{"compound": "tetragonal LaPdCuP2", "space_group": "I-4m2", "method": "DFT (r2SCAN)", "plasma frequency [eV]": 3.20, "rms Fermi velocity [×10⁵ m/s]": 4.46, "resistivity times mean free path [×10⁻¹⁶ Ω m²]": 25.5, "lowest plasma frequency [eV]": 3.14, "highest plasma frequency [eV]": 3.23, "resistivity times mean free path along best axis [×10⁻¹⁶ Ω m²]": 22.7}
{"compound": "tetragonal Pd4BiAs2", "space_group": "P4_2/mnm", "method": "DFT (r2SCAN)", "plasma frequency [eV]": 3.18, "rms Fermi velocity [×10⁵ m/s]": 4.57, "resistivity times mean free path [×10⁻¹⁶ Ω m²]": 23.5, "lowest plasma frequency [eV]": 3.07, "highest plasma frequency [eV]": 3.37, "resistivity times mean free path along best axis [×10⁻¹⁶ Ω m²]": 20.9}
{"compound": "PaCo3P", "space_group": "I4mm", "method": "DFT (r2SCAN)", "plasma frequency [eV]": 2.29, "rms Fermi velocity [×10⁵ m/s]": 2.29, "resistivity times mean free path [×10⁻¹⁶ Ω m²]": 22.1, "lowest plasma frequency [eV]": 1.33, "highest plasma frequency [eV]": 2.65, "resistivity times mean free path along best axis [×10⁻¹⁶ Ω m²]": 16.6}
{"compound": "orthorhombic Ca6AgZn5", "space_group": "Cmmm", "method": "DFT (r2SCAN)", "plasma frequency [eV]": 5.08, "rms Fermi velocity [×10⁵ m/s]": 6.24, "resistivity times mean free path [×10⁻¹⁶ Ω m²]": 12.9, "lowest plasma frequency [eV]": 4.69, "highest plasma frequency [eV]": 5.62, "resistivity times mean free path along best axis [×10⁻¹⁶ Ω m²]": 11.0}